First-principles data

Calculations on the (11-20) surface of GaAl4P4As in R3m (7.8 Å film) with HSE06 yield an E_vac − E_VBM of 6.06 eV.
Calculations on the (110) surface of zinc-blende AlAs in F-43m (6.0 Å film) with HSE06 yield an E_vac − E_VBM of 5.80 eV. In the lab, AlAs (F-43m) shows an ionisation energy of 6 eV.
With PBE, we obtain for a (11-20)-oriented In3PSb2 surface in P3m1 (4.5 Å film) an E_vac − E_VBM of 5.00 eV.
With PBE, we obtain for a (100)-oriented tetragonal GeO2 surface (6.7 Å film) an E_vac − E_VBM of 8.45 eV.
With LDA, we obtain for a (11-20)-oriented PbZnSSe surface in P3m1 (3.9 Å film) (remark: doubtful: the cells may differ in a second way, such as a distortion that only some of them made, so their differences needn't come from the stated change) an E_vac − E_VBM of 5.39 eV.
With PBE0@PBE, we obtain for a (11-20)-oriented InAl2P2As surface in P3m1 (6.0 Å film) an E_vac − E_VBM of 6.25 eV.
With PBE, we obtain for a (001)-oriented α-cristobalite SiO2 surface (8.9 Å film) an E_vac − E_VBM of 8.10 eV. In experiments on SiO2 (amorphous), the ionisation energy is 9.4 eV.
With r2SCAN+D3(BJ)-ATM, we obtain for a (001)-oriented GeSiN2O surface in P2_1 (14.4 Å film) an E_vac − E_VBM of 6.70 eV.
Calculations on the (110) surface of B2 KCl in Pm-3m (10.8 Å film) with PBE yield an E_vac − E_VBM of 5.57 eV. Experiment gives KCl (Fm-3m) an ionisation energy of 8.72 eV (photoelectric threshold).
Calculations on a (010)-oriented AlB2N3 surface in Cm (4.0 Å film) with PBE yield an E_vac − E_VBM of 5.19 eV.
With PBE, we obtain for a (11-20)-oriented Y2ScAlN4 surface in R-3m (4.9 Å film) an E_vac − E_VBM of 3.18 eV.
Calculations on a sheet of Ge2S3Se with LDA (remark: doubtful) yield an E_vac − E_VBM of 6.04 eV.
With PBE+D3, we obtain for the (100) surface of InGaAlAs3 in Imm2 (8.3 Å film) an E_vac − E_VBM of 4.98 eV.
Calculations on a (001)-oriented diamond-cubic Ge surface (18.7 Å film, hydrogen-capped) with PBE yield an E_vac − E_VBM of 4.46 eV.
With PBE+D4, we obtain for a (11-20)-oriented GaAlN2 surface in P3m1 (6.3 Å film) an E_vac − E_VBM of 5.85 eV.
With PBE0@PBE, we obtain for a (11-20)-oriented GeSi5 surface in P3m1 (5.9 Å film, hydrogen-capped) an E_vac − E_VBM of 5.57 eV.
With PBE, we obtain for a (100)-oriented SiGe surface in Pmma (7.9 Å film, hydrogen-capped) an E_vac − E_VBM of 4.63 eV.
With PBE, we obtain for a (110)-oriented monoclinic In2Ge2O7 surface (5.3 Å film) an E_vac − E_VBM of 7.40 eV.
Calculations on the (100) surface of CdHgS2 in Pca21 (10.8 Å film) with PBEsol yield an E_vac − E_VBM of 5.72 eV.
With PBE, we obtain for a (11-20)-oriented w-BN surface in P6_3mc (6.4 Å film) an E_vac − E_VBM of 6.48 eV.
With r2SCAN, we obtain for a (110)-oriented chalcopyrite MgSiN2 surface in I-42d (9.8 Å film) an E_vac − E_VBM of 5.54 eV.
Calculations on a 2D form of HfZrS2Se2 in Cm (3 layers) with LDA (remark: doubtful) yield an E_vac − E_VBM of 5.94 eV.
With r2SCAN, we obtain for a (101)-oriented Bi2O2Se surface in I4/mmm (11.1 Å film) an E_vac − E_VBM of 4.74 eV. When Bi2O2Se (I4/mmm) is measured, the ionisation energy is 5.1 eV (n-type, valence band level).
Calculations on a (010)-oriented Ge2N2O surface in Cmc2_1 (5.8 Å film) with PBE+D3 yield an E_vac − E_VBM of 6.26 eV.